Relaxed structures from a DFT study of interstitial C near the interface of nitrided SiO2 on 4H-SiC(11-20)

They can include metastable forms and reference structures, such as a clean host or a free molecule. Learned potentials proposed many of the starting structures, and made any amorphous part.

A periodic cell (C69H4N12O60Si107, charge +2), relaxed in r2SCAN:
252
Lattice="10.6618 0 0 0 10.0772 0 0.2082 1.0451 27.3764" pbc="T T T"
Si 2.617 0.161 0.546
C 2.712 2.116 0.525
Si 0.933 2.868 0.592
Si 9.93 5.375 0.644
Si 8.008 0.393 0.692
Si 4.577 5.267 0.725
Si 0.91 7.835 0.722
Si 6.192 7.809 0.674
C 6.293 9.681 0.679
Si 6.259 2.843 0.751
N 0.855 4.63 0.824
N 0.991 9.595 0.828
N 7.84 2.141 0.896
N 6.198 4.595 0.88
N 4.614 7.021 0.863
N 9.99 7.127 0.881
Si 0.058 0.233 2.133
C 0.027 2.119 2.106
Si 8.9 2.771 2.147
C 8.919 4.661 2.104
C 7.184 7.165 2.142
Si 3.621 7.743 2.118
Si 8.957 7.796 2.145
C 3.608 9.643 2.095
C 8.948 9.694 2.14
Si 5.367 0.256 2.167
C 5.337 2.139 2.228
Si 3.568 2.723 2.152
C 3.564 4.623 2.175
Si 1.8 5.258 2.159
Si 7.152 5.277 2.167
C 1.854 7.142 2.185
Si 2.699 0.206 3.655
Si 8.07 0.249 3.711
C 2.674 2.082 3.682
C 8.059 2.151 3.74
Si 0.901 2.737 3.685
Si 6.266 2.758 3.739
C 0.913 4.631 3.715
C 6.274 4.66 3.746
Si 4.476 5.228 3.703
Si 9.801 5.274 3.694
C 4.511 7.146 3.696
C 9.803 7.176 3.724
Si 0.909 7.788 3.692
Si 6.295 7.802 3.707
C 0.924 9.674 3.718
C 6.281 9.684 3.711
Si 3.474 7.832 5.033
Si 5.408 0.234 5.246
Si 3.573 2.673 5.221
C 3.557 4.536 5.206
Si 1.793 5.234 5.246
C 1.783 7.149 5.247
Si 0.066 0.245 5.264
C 0.052 2.138 5.264
C 5.376 2.119 5.277
Si 8.941 2.774 5.269
C 8.931 4.663 5.264
Si 7.156 5.283 5.275
C 7.169 7.194 5.286
Si 8.973 7.809 5.267
C 3.611 9.668 5.255
C 8.951 9.697 5.268
C 4.261 6.838 6.44
Si 4.446 4.985 6.747
Si 8.112 0.296 6.816
C 2.717 2.124 6.811
C 8.069 2.169 6.826
Si 6.28 2.739 6.816
Si 0.938 2.759 6.812
C 6.267 4.647 6.815
C 0.942 4.656 6.818
Si 9.826 5.286 6.812
C 9.847 7.184 6.823
Si 0.956 7.812 6.818
C 0.947 9.691 6.823
C 6.32 9.771 6.816
Si 2.709 10.317 6.816
Si 6.57 7.95 6.867
C 4.786 7.59 7.305
C 5.388 2.162 8.362
C 10.724 2.151 8.362
Si 3.597 2.74 8.379
Si 8.947 2.779 8.381
C 3.601 4.646 8.357
C 8.941 4.665 8.358
Si 1.826 5.287 8.364
Si 7.168 5.284 8.37
C 1.859 7.199 8.365
C 7.23 7.186 8.399
Si 9.01 7.819 8.386
C 8.961 9.707 8.365
C 3.601 9.772 8.4
Si 0.073 10.338 8.385
Si 5.409 10.362 8.381
Si 3.528 7.95 8.654
C 2.711 2.173 9.936
C 8.051 2.158 9.916
Si 0.928 2.78 9.922
Si 6.275 2.785 9.911
C 0.943 4.669 9.901
C 6.278 4.679 9.904
Si 4.503 5.286 9.918
Si 9.826 5.291 9.917
C 9.857 7.187 9.915
Si 0.955 7.82 9.935
Si 6.315 7.83 9.937
C 0.952 9.708 9.939
C 6.288 9.71 9.894
Si 8.072 10.343 9.92
C 4.53 7.191 9.989
Si 2.708 10.375 9.974
C 5.388 2.172 11.433
C 3.623 4.68 11.445
C 1.859 7.196 11.439
C 7.191 7.204 11.445
Si 5.408 10.35 11.445
C 10.71 2.153 11.453
Si 3.6 2.791 11.49
Si 8.925 2.768 11.485
C 8.93 4.663 11.456
Si 1.836 5.287 11.452
Si 7.159 5.307 11.464
Si 3.632 7.824 11.541
Si 8.976 7.823 11.462
C 3.618 9.721 11.484
C 8.947 9.713 11.456
Si 10.72 10.334 11.507
Si 0.896 2.744 13.036
Si 6.26 2.793 13.004
C 0.937 4.648 12.989
C 6.273 4.684 13.028
Si 4.49 5.311 13.027
Si 9.849 5.304 12.984
C 9.895 7.192 12.979
Si 0.997 7.813 13.009
Si 6.329 7.822 13.017
C 6.299 9.714 12.971
Si 8.075 10.322 13.039
Si 2.709 10.364 13.048
C 8.027 2.148 13.053
C 2.673 2.169 13.057
C 4.564 7.195 13.062
C 0.956 9.701 13.093
N 10.579 2.024 14.336
N 5.231 2.162 14.267
N 3.497 4.645 14.322
N 2.021 7.127 14.257
N 7.333 7.157 14.299
Si 1.888 5.391 14.437
N 9.017 9.6 14.361
Si 5.356 10.478 14.405
Si 3.652 2.894 14.501
Si 7.248 5.396 14.496
Si 3.592 7.845 14.534
Si 8.943 7.839 14.473
C 3.655 9.711 14.515
Si 8.997 2.788 14.564
C 9.005 4.689 14.561
Si 10.605 10.349 14.593
H 3.152 10.07 15.424
O 6.366 10.124 15.595
O 0.923 5.167 15.741
H 8.409 2.284 15.822
O 6.456 4.933 15.817
O 9.657 7.126 15.767
Si 9.985 5.513 15.948
O 4.185 7.325 15.94
O 3.151 2.532 16.013
O 0.455 9.891 16.083
O 4.162 4.686 17.136
Si 6.412 10.019 17.185
Si 5.745 5.05 17.255
Si 3.342 3.328 17.443
O 9.534 5.049 17.422
Si 4.653 7.598 17.469
O 5.15 9.124 17.635
O 7.794 9.333 17.587
Si 0.541 9.966 17.728
O 6.425 1.419 17.779
O 5.859 6.567 17.779
O 0.392 1.445 18.101
O 1.899 3.582 18.087
O 6.42 3.997 18.264
O 1.968 9.426 18.256
O 4.232 2.505 18.524
O 3.439 7.33 18.492
O 10.092 9.135 18.575
Si 5.841 2.563 18.734
Si 0.943 2.651 19.009
Si 9.872 5.01 19.009
Si 8.538 9.268 19.018
O 0.429 6.039 19.319
Si 2.744 8.51 19.354
O 10.322 3.523 19.451
O 7.892 8.004 19.786
O 8.612 5.472 19.922
O 8.27 10.573 19.948
O 3.938 9.331 20.062
O 1.824 2.114 20.247
O 6.316 2.318 20.239
O 1.776 7.915 20.506
Si 0.658 6.785 20.745
Si 8.429 6.853 20.773
Si 7.214 1.185 20.973
O 9.895 7.39 21.241
Si 4.562 9.774 21.48
O 6.148 10.132 21.465
Si 2.347 1.811 21.728
O 3.745 1.03 21.868
O 1.045 5.702 21.895
O 7.453 6.621 22.032
O 8.068 1.934 22.133
O 1.162 0.954 22.444
O 4.295 8.566 22.524
O 2.618 3.16 22.59
O 9.693 4.095 22.638
O 7.008 4.199 22.926
Si 8.334 3.262 23.027
Si 0.189 5.137 23.151
Si 6.831 5.774 23.274
O 5.295 6.281 23.548
Si 4.934 7.857 23.818
O 10.181 6.345 23.966
Si 1.014 10.824 24.035
O 6.381 8.519 24.051
Si 2.306 3.37 24.158
O 1.207 4.531 24.248
O 10.131 10.696 24.427
O 1.898 9.563 24.492
O 8.588 2.781 24.568
O 7.674 5.969 24.659
O 1.648 2.034 24.797
O 3.608 3.708 25.048
O 8.888 8.244 25.032
O 7.556 10.512 25.024
Si 9.085 6.642 25.083
O 4.004 8.192 25.124
Si 8.895 1.322 25.17
Si 7.434 8.919 25.171
Si 2.841 9.146 25.724
Si 4.04 3.971 26.566
O 9.509 6.107 26.563
O 6.924 8.377 26.612
O 3.383 10.462 26.592
H 0.387 3.595 26.746
O 9.176 1.308 26.768
O 5.589 3.454 26.812
O 4.104 5.6 26.804
O 1.877 8.351 26.768
H 5.965 11.071 27.161

A periodic cell (C69H4N12O60Si107, charge +2), relaxed in r2SCAN:
252
Lattice="10.6618 0 0 0 10.0772 0 0.2082 1.0451 27.3764" pbc="T T T"
Si 2.64 0.17 0.549
C 2.735 2.124 0.529
Si 0.96 2.872 0.598
Si 9.961 5.377 0.642
Si 8.034 0.393 0.691
Si 6.284 2.843 0.746
Si 4.606 5.272 0.725
Si 0.943 7.838 0.728
Si 6.221 7.809 0.659
C 6.318 9.681 0.673
N 0.886 4.634 0.83
N 1.016 9.599 0.832
N 7.866 2.141 0.894
N 6.226 4.595 0.874
N 4.644 7.026 0.86
N 10.024 7.128 0.875
Si 0.084 0.234 2.138
C 0.054 2.121 2.112
Si 8.926 2.77 2.147
C 8.951 4.66 2.104
C 7.223 7.162 2.117
Si 3.651 7.754 2.113
Si 8.997 7.794 2.141
C 3.63 9.654 2.095
C 8.974 9.692 2.138
Si 5.39 0.258 2.16
C 5.361 2.138 2.222
Si 3.595 2.731 2.155
C 3.596 4.629 2.18
Si 1.833 5.263 2.165
Si 7.184 5.274 2.16
C 1.89 7.147 2.19
Si 2.72 0.218 3.661
Si 8.089 0.244 3.706
C 2.703 2.101 3.693
C 8.079 2.144 3.735
Si 0.927 2.743 3.693
Si 6.286 2.752 3.734
C 0.953 4.636 3.726
C 6.298 4.654 3.738
Si 4.507 5.245 3.705
Si 9.84 5.269 3.695
C 4.539 7.162 3.68
C 9.861 7.171 3.716
Si 0.965 7.788 3.708
Si 6.335 7.797 3.672
C 0.949 9.678 3.724
C 6.301 9.68 3.704
Si 3.541 7.849 5.054
Si 5.416 0.225 5.239
Si 3.6 2.698 5.237
C 3.602 4.589 5.236
C 7.258 7.166 5.209
Si 9.018 7.804 5.245
Si 0.076 0.243 5.266
C 0.069 2.133 5.264
C 5.394 2.113 5.273
Si 8.956 2.752 5.269
C 8.964 4.641 5.258
Si 1.827 5.249 5.265
Si 7.2 5.257 5.255
C 1.852 7.158 5.283
C 3.623 9.681 5.258
C 8.963 9.687 5.264
C 4.82 6.902 6.355
C 2.723 2.133 6.811
C 8.072 2.125 6.821
Si 6.298 2.71 6.813
Si 0.942 2.759 6.814
C 6.325 4.599 6.811
C 0.952 4.656 6.821
Si 4.536 5.018 6.759
Si 9.835 5.278 6.811
C 9.844 7.176 6.817
Si 0.946 7.812 6.828
Si 6.528 7.844 6.752
C 0.947 9.69 6.829
C 6.278 9.677 6.805
Si 2.708 10.324 6.822
Si 8.087 10.323 6.813
C 4.174 7.42 7.282
C 3.617 4.673 8.341
C 7.16 7.17 8.341
C 5.384 2.138 8.351
C 10.72 2.146 8.362
Si 3.6 2.752 8.374
Si 8.941 2.762 8.375
C 8.943 4.654 8.356
Si 1.817 5.284 8.372
Si 7.17 5.266 8.367
C 1.751 7.189 8.414
Si 8.96 7.804 8.369
C 8.943 9.69 8.365
C 3.572 9.783 8.424
Si 5.39 10.326 8.374
Si 10.719 10.331 8.386
Si 3.382 7.978 8.746
C 2.699 2.189 9.935
C 8.039 2.151 9.913
Si 0.914 2.78 9.925
Si 6.262 2.775 9.905
C 0.931 4.665 9.906
C 6.264 4.673 9.899
Si 4.49 5.294 9.917
Si 9.809 5.283 9.919
C 9.794 7.18 9.918
Si 6.277 7.825 9.908
C 0.927 9.71 9.949
C 6.27 9.702 9.892
Si 8.053 10.334 9.918
C 4.491 7.202 9.993
Si 0.88 7.819 9.966
Si 2.686 10.396 9.985
C 5.372 2.17 11.429
C 3.608 4.685 11.447
C 1.827 7.199 11.447
C 7.151 7.199 11.429
Si 5.388 10.347 11.443
C 10.693 2.152 11.457
Si 3.584 2.797 11.492
Si 8.907 2.763 11.485
C 8.912 4.657 11.457
Si 1.818 5.287 11.457
Si 7.139 5.302 11.459
Si 8.934 7.819 11.464
C 3.594 9.726 11.491
C 8.922 9.71 11.459
Si 10.696 10.335 11.514
Si 3.607 7.828 11.553
Si 0.877 2.745 13.04
Si 6.241 2.792 13.002
C 0.918 4.648 12.992
C 6.253 4.682 13.026
Si 4.471 5.313 13.03
Si 9.829 5.302 12.984
C 9.867 7.191 12.978
Si 0.97 7.814 13.018
Si 6.301 7.82 13.009
C 6.276 9.713 12.97
Si 8.053 10.32 13.04
C 8.007 2.146 13.053
C 2.655 2.172 13.059
C 4.537 7.196 13.069
C 0.934 9.701 13.099
Si 2.687 10.367 13.055
N 10.558 2.025 14.339
N 5.212 2.161 14.265
N 3.477 4.646 14.325
N 1.997 7.128 14.265
N 7.309 7.156 14.289
Si 1.868 5.391 14.441
N 8.995 9.599 14.363
Si 5.336 10.476 14.406
Si 3.635 2.896 14.503
Si 7.228 5.395 14.491
Si 3.568 7.846 14.541
Si 8.918 7.838 14.472
C 3.634 9.712 14.52
Si 8.976 2.787 14.564
C 8.984 4.687 14.56
Si 10.583 10.35 14.597
H 3.134 10.073 15.431
O 6.349 10.124 15.594
O 0.901 5.165 15.744
H 8.387 2.284 15.821
O 6.437 4.933 15.812
O 9.631 7.124 15.766
Si 9.963 5.512 15.948
O 4.167 7.326 15.943
O 3.14 2.533 16.017
O 0.44 9.893 16.085
O 4.151 4.687 17.14
Si 6.402 10.019 17.185
Si 5.734 5.05 17.254
Si 3.333 3.328 17.447
O 9.516 5.048 17.423
Si 4.643 7.598 17.47
O 5.14 9.124 17.635
O 7.783 9.333 17.587
Si 0.534 9.966 17.73
O 6.415 1.42 17.777
O 5.851 6.569 17.776
O 0.386 1.444 18.107
O 1.89 3.583 18.089
O 6.412 3.998 18.26
O 1.963 9.426 18.255
O 4.225 2.507 18.527
O 3.432 7.328 18.495
O 10.085 9.132 18.573
Si 5.835 2.564 18.734
Si 0.936 2.652 19.013
Si 9.862 5.01 19.009
Si 8.531 9.268 19.016
O 0.421 6.039 19.314
Si 2.739 8.511 19.354
O 10.313 3.523 19.451
O 7.888 8.006 19.789
O 8.605 5.473 19.924
O 8.271 10.577 19.943
O 3.935 9.328 20.062
O 6.316 2.322 20.237
O 1.82 2.121 20.251
O 1.77 7.916 20.505
Si 0.655 6.782 20.741
Si 8.427 6.854 20.774
Si 7.215 1.189 20.969
O 9.894 7.388 21.241
Si 4.566 9.775 21.475
O 6.152 10.131 21.456
Si 2.357 1.815 21.727
O 3.757 1.036 21.857
O 1.049 5.699 21.887
O 7.457 6.622 22.036
O 8.069 1.936 22.131
O 1.18 0.952 22.448
O 4.303 8.57 22.524
O 2.632 3.162 22.591
O 9.701 4.092 22.633
O 7.016 4.201 22.935
Si 8.342 3.262 23.027
Si 0.198 5.134 23.146
Si 6.841 5.776 23.282
O 5.306 6.286 23.557
Si 4.952 7.865 23.816
O 10.191 6.342 23.96
O 6.404 8.524 24.031
Si 1.033 10.825 24.039
Si 2.32 3.373 24.159
O 1.215 4.529 24.244
O 10.149 10.697 24.425
O 1.917 9.565 24.501
O 8.604 2.783 24.566
O 7.688 5.972 24.666
O 1.667 2.036 24.799
O 8.909 8.246 25.025
O 7.575 10.514 25.018
O 3.62 3.717 25.051
Si 9.102 6.643 25.083
O 4.034 8.208 25.126
Si 8.914 1.323 25.168
Si 7.454 8.921 25.156
Si 2.868 9.156 25.729
Si 4.061 3.977 26.567
O 9.536 6.111 26.562
O 6.937 8.377 26.593
O 3.408 10.475 26.593
O 9.199 1.308 26.764
O 5.61 3.457 26.808
H 0.41 3.602 26.753
O 4.128 5.605 26.808
O 1.915 8.355 26.777
H 5.993 11.073 27.154

A periodic cell (C69H4N12O60Si107, charge +2), relaxed in r2SCAN:
252
Lattice="10.6618 0 0 0 10.0772 0 0.2082 1.0451 27.3764" pbc="T T T"
C 2.723 2.139 0.539
Si 2.633 0.179 0.562
Si 0.948 2.885 0.599
Si 9.947 5.396 0.647
Si 8.015 0.41 0.695
Si 4.593 5.298 0.735
Si 6.199 7.828 0.68
Si 0.932 7.855 0.733
C 6.301 9.701 0.683
Si 6.268 2.863 0.752
N 0.872 4.648 0.833
N 1.003 9.616 0.833
N 7.851 2.161 0.898
N 6.214 4.616 0.877
N 4.628 7.046 0.895
N 10.011 7.144 0.888
Si 0.069 0.253 2.135
C 0.041 2.143 2.117
C 8.942 4.678 2.111
Si 1.823 5.286 2.147
C 7.204 7.184 2.137
C 3.614 9.671 2.112
C 8.959 9.711 2.142
Si 5.373 0.274 2.173
C 5.343 2.156 2.225
Si 3.58 2.751 2.165
Si 8.909 2.786 2.151
C 3.582 4.652 2.192
Si 7.173 5.298 2.16
C 1.873 7.163 2.198
Si 3.646 7.768 2.178
Si 8.976 7.812 2.151
Si 2.723 0.228 3.684
Si 8.062 0.25 3.707
C 2.694 2.128 3.711
C 8.051 2.151 3.732
Si 0.924 2.748 3.693
Si 6.261 2.769 3.736
C 0.94 4.656 3.747
C 6.287 4.664 3.721
Si 4.527 5.289 3.698
Si 9.815 5.304 3.699
C 4.52 7.188 3.748
C 9.829 7.197 3.738
Si 0.948 7.822 3.703
Si 6.3 7.814 3.706
C 0.939 9.696 3.712
C 6.281 9.702 3.715
Si 1.999 5.402 5.067
C 10.677 2.085 5.223
Si 3.596 2.75 5.25
C 8.881 4.645 5.224
Si 0.041 10.269 5.242
Si 5.404 0.254 5.26
C 5.377 2.148 5.283
Si 8.903 2.744 5.266
C 3.668 4.649 5.256
Si 7.114 5.296 5.253
C 1.857 7.237 5.251
C 7.163 7.184 5.266
Si 3.652 7.834 5.273
Si 8.935 7.805 5.263
C 3.62 9.709 5.254
C 8.93 9.683 5.269
C 2.7 2.144 6.818
C 8.043 2.141 6.827
Si 0.871 2.436 6.813
Si 6.261 2.768 6.822
C 0.432 4.274 6.814
C 6.277 4.662 6.825
C 1.467 5.001 6.831
Si 4.519 5.301 6.825
Si 9.53 5.317 6.813
C 4.5 7.193 6.828
C 9.824 7.158 6.82
Si 0.952 7.796 6.822
Si 6.283 7.814 6.813
C 0.938 9.689 6.825
C 6.275 9.699 6.811
Si 2.74 10.304 6.813
Si 8.051 10.319 6.818
C 10.682 2.088 8.405
C 5.378 2.152 8.357
Si 8.903 2.741 8.39
Si 3.603 2.76 8.387
C 8.886 4.642 8.403
C 3.676 4.657 8.395
Si 7.117 5.295 8.395
C 1.857 7.243 8.39
C 7.161 7.182 8.354
Si 3.65 7.839 8.382
Si 8.935 7.803 8.378
C 3.618 9.714 8.366
C 8.931 9.682 8.364
Si 5.399 10.336 8.359
Si 10.704 10.272 8.41
Si 2.01 5.412 8.582
C 2.714 2.147 9.924
C 8.035 2.138 9.927
Si 0.941 2.752 9.928
Si 6.26 2.766 9.915
C 0.949 4.657 9.896
C 6.282 4.656 9.932
Si 9.822 5.297 9.925
C 4.516 7.192 9.919
C 9.841 7.185 9.899
Si 0.949 7.825 9.943
Si 6.292 7.818 9.909
C 0.95 9.697 9.947
C 6.277 9.701 9.89
Si 2.729 10.327 9.932
Si 8.052 10.322 9.925
Si 4.537 5.297 9.958
C 5.38 2.158 11.437
C 1.852 7.183 11.435
C 7.183 7.195 11.429
Si 5.4 10.334 11.437
C 10.708 2.147 11.454
Si 3.595 2.774 11.488
Si 8.921 2.756 11.487
C 3.621 4.669 11.457
C 8.937 4.652 11.459
Si 1.837 5.279 11.482
Si 7.164 5.3 11.473
Si 3.636 7.814 11.478
Si 8.966 7.813 11.455
C 3.612 9.708 11.469
C 8.943 9.703 11.455
Si 10.718 10.325 11.509
Si 0.894 2.732 13.041
Si 6.255 2.783 13.004
C 0.933 4.635 13
C 6.273 4.673 13.033
Si 4.489 5.304 13.033
Si 9.847 5.296 12.99
C 4.556 7.186 13.029
C 9.891 7.183 12.974
Si 0.996 7.803 13.006
Si 6.322 7.811 13.001
C 6.295 9.704 12.965
Si 8.07 10.311 13.037
Si 2.708 10.35 13.033
C 8.023 2.139 13.054
C 2.67 2.158 13.055
C 0.953 9.691 13.092
N 10.574 2.014 14.337
N 5.227 2.153 14.267
N 3.495 4.637 14.328
N 2.02 7.117 14.253
N 7.327 7.148 14.288
Si 1.888 5.385 14.446
N 9.014 9.591 14.359
Si 5.353 10.467 14.399
Si 3.649 2.884 14.502
Si 7.243 5.389 14.497
Si 3.595 7.835 14.509
Si 8.936 7.83 14.466
C 3.654 9.7 14.501
Si 8.993 2.778 14.565
C 9.001 4.68 14.563
Si 10.602 10.339 14.594
H 3.146 10.054 15.409
O 6.367 10.121 15.589
O 0.918 5.163 15.746
H 8.405 2.275 15.823
O 6.454 4.93 15.821
O 9.65 7.119 15.762
Si 9.979 5.508 15.95
O 4.199 7.316 15.913
O 3.146 2.524 16.014
O 0.453 9.889 16.086
O 4.156 4.68 17.135
Si 6.406 10.018 17.18
Si 5.738 5.048 17.256
Si 3.336 3.322 17.443
O 9.524 5.049 17.423
Si 4.645 7.596 17.448
O 5.14 9.123 17.618
O 7.786 9.334 17.591
Si 0.537 9.97 17.731
O 6.414 1.419 17.774
O 5.848 6.566 17.778
O 0.379 1.448 18.105
O 1.892 3.578 18.085
O 6.412 3.996 18.266
O 1.967 9.444 18.267
O 4.224 2.502 18.527
O 3.42 7.334 18.46
O 10.088 9.134 18.574
Si 5.834 2.561 18.734
Si 0.934 2.654 19.011
Si 9.864 5.013 19.01
Si 8.534 9.271 19.019
O 0.424 6.04 19.316
Si 2.746 8.509 19.346
O 10.313 3.526 19.452
O 7.889 8.01 19.792
O 8.607 5.478 19.924
O 8.272 10.578 19.948
O 3.954 9.305 20.059
O 6.313 2.317 20.238
O 1.812 2.125 20.254
O 1.78 7.912 20.498
Si 0.658 6.786 20.741
Si 8.429 6.858 20.777
Si 7.214 1.189 20.973
O 9.897 7.394 21.239
Si 4.566 9.771 21.474
O 6.152 10.132 21.465
Si 2.352 1.817 21.729
O 3.748 1.031 21.84
O 1.046 5.706 21.892
O 7.459 6.628 22.04
O 8.065 1.943 22.132
O 1.174 0.96 22.456
O 4.297 8.577 22.535
O 2.635 3.16 22.598
O 9.691 4.105 22.635
O 7.008 4.208 22.936
Si 8.334 3.27 23.028
Si 0.189 5.145 23.148
Si 6.836 5.783 23.284
O 5.301 6.294 23.56
Si 4.944 7.872 23.826
O 10.185 6.353 23.967
O 6.395 8.53 24.046
Si 1.028 10.834 24.047
Si 2.314 3.381 24.163
O 1.207 4.535 24.243
O 10.144 10.705 24.437
O 1.914 9.576 24.508
O 8.598 2.79 24.567
O 7.682 5.977 24.668
O 1.66 2.046 24.807
O 8.895 8.254 25.043
O 7.567 10.523 25.028
O 3.607 3.735 25.06
Si 9.093 6.652 25.088
O 4.025 8.213 25.137
Si 8.905 1.333 25.174
Si 7.44 8.931 25.174
Si 2.861 9.166 25.739
Si 4.048 3.997 26.576
O 9.526 6.12 26.569
O 6.917 8.394 26.612
O 3.399 10.484 26.605
O 9.185 1.326 26.772
O 5.597 3.478 26.813
H 0.397 3.617 26.755
O 4.112 5.625 26.82
O 1.899 8.367 26.782
H 5.973 11.089 27.165
